| Formula | Symmetry | System | Functional | Remark | Result |
|---|---|---|---|---|---|
| SnSSe | P3m1 | neutral point defect Se_Sn (site 1 of 2), 24-atom cell, from the pure elements | PET-MAD-S 1.6 (machine-learned potential) | doubtful: it includes the strain energy of another functional's geometry | defect formation energy 2.13 eV |
| HfSeTe | - | isolated sheet | LDA | - | work function 5.01 eV |
| ordered Ge0.5Si0.5O2 | I4_1md | (110) slab, 4.3 Å film | PBE0 | - | electron affinity 4.57 eV |
| Ga2AlPAs2 | I-4m2 | (100) slab, 4.0 Å film | HSE06@PBE | - | calculated band gap 2.43 eV |